Simulation summary

crystal  space group  functional  mean electron effective mass [m_e]  measured
rock-salt ZnO  Fm-3m  WC  0.18  ZnO (hexagonal (C6v), P63mc): electron mass 0.28 m_e (single crystal)
NaCl-type CaSe  -  PBE  0.40  -
half-Heusler TiCoAs  F-43m  PBEsol  2.71  -
CdZn2Se2Te  P3m1  PBE  0.07  -